DFT results

Formula	Case	Method	Remark	Result
interstitial H near SiO2 on the (0001)/(000-1) faces of 4H-SiC, model 3	4.9 Å into the 4H-SiC from interface 1, the Si face, (0001), of 4H-SiC against SiO2, bonded to 1 C + 1 Si at charge +1, bonded to 3 Si at charge -1, Fermi level at the VBM of 4H-SiC, against H2 molecules	r2SCAN	one site in one model; not checked against measurements	formation energy (charge +1) 0.94 eV; formation energy (charge 0) 2.89 eV; formation energy (charge -1) 3.80 eV
Al(CH3)2 adsorbate on the Al termination of Al3Ti(110) with an existing CH3 adlayer (8.6 CH3 nm⁻²)	slab area 1.4 × 10⁻¹⁴ cm² per cell	RPBE//rev-vdW-DF2	the same calculation in rev-vdW-DF2 missed its lab check on clean surfaces; the layer rearranges into a lower form than its reference; an adsorbed state may be short-lived; the layer is metastable	formation energy (against Al(s), CH4(g) and H2(g)) 4.77 eV; change in adsorption energy from the clean surface (positive if weaker) 3.73 eV
O vacancy near the interface of amorphous HfO2 on single-layer WS2	depth 1.6 Å in a-HfO2 from interface 2, 3-fold Hf-coordinated site, EF = EV(1L-WS2), O2 molecule as reference	HISS	one site in one model; the defect moves or rebonds away from this site; not converged with the cell's size; a lower structure may be missing; not checked against measurements	formation energy (charge +2) -0.70 eV
CH/Ir(100) adsorption system	-	r²SCAN+rVV10//rev-vdW-DF2	the same calculation in rev-vdW-DF2 missed its lab check	formation energy (against CH4(g) and H2(g)) 0.13 eV